When a two-layer PdTeSe slab is calculated with r2SCAN+rVV10, the normal stiffness is 143.5 GPa/nm, the shear stiffness is 49.7 GPa/nm and the gap between the layers' outermost nuclei is 2.385 Å.